## wurtzite AlN in P6_3mc, No. 186, complex formed by a N-site vacancy and Al-site Y (V_N–Y_Al), in its lowest form at each charge
DD-r2SCAN results
remark: not checked against measurements
minimum principal component of the elastic dipole tensor for q = 0 (positive = expansive): 9.9 eV
second-largest principal component of the elastic dipole tensor for charge state 0 (positive if the defect expands the lattice): 12.5 eV
maximum eigenvalue of the elastic dipole tensor Pij for q = 0 (positive = expansive): 18.1 eV

## α-quartz SiO2 in P3221, vacancy of Si next to interstitial H, in its lowest form at each charge
r2SCAN meta-GGA results
remark: the supercell may bias an open shell's anisotropy; depends on the cell's size; not checked against measurements
minimum principal component of the elastic dipole tensor for q = 0 (positive = expansive): -21.7 eV
second-largest principal component of the elastic dipole tensor for charge state 0 (positive if the defect expands the lattice): 6.2 eV
maximum eigenvalue of the elastic dipole tensor Pij for q = 0 (positive = expansive): 14.4 eV

## orthorhombic HfO2 in Pca2_1, No. 29, complex formed by an O-site vacancy and Hf-site La (V_O–La_Hf), in its lowest form at each charge
HSE06 hybrid DFT results
remark: not checked against measurements
algebraically smallest eigenvalue of Pij, the elastic dipole tensor, in the -1 charge state with EF at the valence-band edge (positive if the crystal expands): 9.5 eV
intermediate principal value of the force dipole tensor (elastic dipole, positive for dilation of the crystal) in the -1 charge state, EF at the valence band top: 14.8 eV
P_max(q = -1, EF = E_VBM), largest eigenvalue of the elastic dipole tensor (positive = expansion): 17.6 eV

## HfSiO4 in I41/amd, B on Si's site next to P on Si's site, in its lowest form at each charge
DD-r2SCAN results
remark: the pair may not be bound; not checked against measurements
algebraically smallest eigenvalue of Pij, the elastic dipole tensor, in the -2 charge state with EF at the valence-band edge (positive if the crystal expands): -3.1 eV
intermediate principal value of the force dipole tensor (elastic dipole, positive for dilation of the crystal) in the -2 charge state, EF at the valence band top: -2.0 eV
P_max(q = -2, EF = E_VBM), largest eigenvalue of the elastic dipole tensor (positive = expansion): 1.7 eV

## wurtzite GaN in P6_3mc, No. 186, complex formed by a Be interstitial and Ga-site Mg (Be_i–Mg_Ga), in its lowest form at each charge
DD-r2SCAN results
remark: not checked against measurements
algebraically smallest eigenvalue of Pij, the elastic dipole tensor, in the +1 charge state with EF at the valence-band edge (positive if the crystal expands): 7.2 eV
intermediate principal value of the force dipole tensor (elastic dipole, positive for dilation of the crystal) in the +1 charge state, EF at the valence band top: 9.9 eV
P_max(q = +1, EF = E_VBM), largest eigenvalue of the elastic dipole tensor (positive = expansion): 12.0 eV

## alpha-Al2O3 in R-3c, No. 167, complex formed by Al-site Ga and O-site Cl (Ga_Al–Cl_O), in its lowest form at each charge
r2SCAN meta-GGA results
remark: not checked against measurements
algebraically smallest eigenvalue of Pij, the elastic dipole tensor, in the +1 charge state with EF at the valence-band edge (positive if the crystal expands): 15.2 eV
intermediate principal value of the force dipole tensor (elastic dipole, positive for dilation of the crystal) in the +1 charge state, EF at the valence band top: 20.6 eV
P_max(q = +1, EF = E_VBM), largest eigenvalue of the elastic dipole tensor (positive = expansion): 32.6 eV

## wurtzite ZnO in P6_3mc, No. 186, complex formed by Zn-site Na and Zn-site Cu (Na_Zn–Cu_Zn), in its lowest form at each charge
DD-r2SCAN results
remark: not checked against measurements
algebraically smallest eigenvalue of Pij, the elastic dipole tensor, in the -1 charge state with EF at the valence-band edge (positive if the crystal expands): 2.9 eV
intermediate principal value of the force dipole tensor (elastic dipole, positive for dilation of the crystal) in the -1 charge state, EF at the valence band top: 4.7 eV
P_max(q = -1, EF = E_VBM), largest eigenvalue of the elastic dipole tensor (positive = expansion): 4.8 eV

## 4H-SiC, complex formed by a Si antisite on the C site and Si-site Mg (Si_C–Mg_Si), in its lowest form at each charge
HSE06 hybrid DFT results
remark: not checked against measurements
minimum principal component of the elastic dipole tensor for q = 0 (positive = expansive): 4.7 eV
second-largest principal component of the elastic dipole tensor for charge state 0 (positive if the defect expands the lattice): 36.5 eV
maximum eigenvalue of the elastic dipole tensor Pij for q = 0 (positive = expansive): 36.5 eV

## monoclinic ZrO2 in P2_1/c, No. 14, complex formed by Zr-site Ta and O-site Cl (Ta_Zr–Cl_O), in its lowest form at each charge
r2SCAN meta-GGA results
remark: the supercell may bias an open shell's anisotropy; not checked against measurements
algebraically smallest eigenvalue of Pij, the elastic dipole tensor, in the +1 charge state with EF at the valence-band edge (positive if the crystal expands): -4.5 eV
intermediate principal value of the force dipole tensor (elastic dipole, positive for dilation of the crystal) in the +1 charge state, EF at the valence band top: 0.5 eV
P_max(q = +1, EF = E_VBM), largest eigenvalue of the elastic dipole tensor (positive = expansion): 16.3 eV

## zinc-blende GaP, P-site Sn (Sn_P), in its lowest form at each charge
DD-r2SCAN results
remark: not checked against measurements
minimum principal component of the elastic dipole tensor for q = 0 (positive = expansive): 4.6 eV
second-largest principal component of the elastic dipole tensor for charge state 0 (positive if the defect expands the lattice): 10.9 eV
maximum eigenvalue of the elastic dipole tensor Pij for q = 0 (positive = expansive): 10.9 eV

## diamond-cubic Ge, P–vacancy pair (V_Ge–P_Ge), in its lowest form at each charge
r2SCAN meta-GGA results
algebraically smallest eigenvalue of Pij, the elastic dipole tensor, in the -2 charge state with EF at the valence-band edge (positive if the crystal expands): -16.0 eV
intermediate principal value of the force dipole tensor (elastic dipole, positive for dilation of the crystal) in the -2 charge state, EF at the valence band top: -7.8 eV
P_max(q = -2, EF = E_VBM), largest eigenvalue of the elastic dipole tensor (positive = expansion): -3.3 eV

## tetragonal GeO2, complex formed by Ge-site Ga and Ge-site Al (Ga_Ge–Al_Ge), in its lowest form at each charge
HSEsol results
remark: the supercell may bias an open shell's anisotropy; not checked against measurements
minimum principal component of the elastic dipole tensor for q = 0 (positive = expansive): -1.6 eV
second-largest principal component of the elastic dipole tensor for charge state 0 (positive if the defect expands the lattice): 7.9 eV
maximum eigenvalue of the elastic dipole tensor Pij for q = 0 (positive = expansive): 13.4 eV